Calculated properties

compound  functional  remark  energy relative to the P21/c structure [meV/atom]
t-hafnium dioxide  DFT-LDA  doubtful: it includes the strain energy of another functional's geometry  38.82